Calculated properties

AuScSe2 (gold scandium selenide) in P3m1 | HSE06 (remark: doubtful) | average electron effective mass: 0.22 m_0
Sr2HfTiO6 (strontium hafnium titanium oxide) in I4/m | HSE06 | average electron effective mass: 0.70 m_0
CO2 in Pbcn | LDA | average electron effective mass: 0.90 m_0
Be8CoIrAl2 in P-4m2 | r2SCAN (remark: doubtful) | average electron effective mass: 0.37 m_0
Mg2Cd3Se4Te in Imm2 | WC | average electron effective mass: 0.11 m_0
Cs4Rb4ZnHgBi4 in C2/m, under 0.5 GPa | r2SCAN | average electron effective mass: 0.25 m_0
ZrMo2O8 in P-3m1 | rev-vdW-DF2 | average electron effective mass: 0.85 m_0
Mg2MnCl6 (magnesium manganese chloride) in C2/m, spin-polarized, FM | r2SCAN (remark: doubtful) | average electron effective mass: 2.00 m_0
C10H8N2S in P-1, under 3 GPa | HSE06+D3(BJ) | average electron effective mass: 2.33 m_0
C10H15N3O8 in P1, under 2 GPa | TASK (remark: doubtful) | average electron effective mass: 4.43 m_0
CI3F in Pnma, under 6 GPa | r2SCAN+D3(BJ) (remark: doubtful) | average electron effective mass: 1.12 m_0
Ga6P4SbAs in C222 | HLE16 | average electron effective mass: 0.10 m_0
Rb3AlF6 (rubidium aluminum fluoride) in I4/mmm | TASK | average electron effective mass: 0.57 m_0
In2SeS in P21/m | LDA | average electron effective mass: 0.09 m_0
C8H4I2O2 in C2/c | r2SCAN+D3(BJ)-ATM | average electron effective mass: 1.31 m_0
PbAg2GeO4 in I222, under 12 GPa | SCAN | average electron effective mass: 0.70 m_0
PbSnSSe in Pmm2 | r2SCAN+rVV10 | average electron effective mass: 0.22 m_0
CaAg2S2 (calcium silver sulfide) in P-3m1, under 20 GPa | WC+SOC | average electron effective mass: 0.19 m_0
Cs2KSnOF5 in I4mm | r2SCAN | average electron effective mass: 0.56 m_0
NaICl2 in P63/mmc | HSE06 | average electron effective mass: 0.58 m_0
Au2AlGaO4 in R-3m | HSE12s | average electron effective mass: 0.50 m_0
BeHgZn3Se5 (beryllium mercury zinc selenide) in Imm2 | PBEsol | average electron effective mass: 0.09 m_0
Sr3Ge2O7 in I4/mmm | r2SCAN | average electron effective mass: 0.37 m_0
brookite TiO2 in Pbca, sheared by +4.5% between the [010] and [001] axes | LDA | average electron effective mass: 1.42 m_0 [measured: unstrained TiO2 (anatase, I41/amd): electron mass = 1 m_e (single crystal)]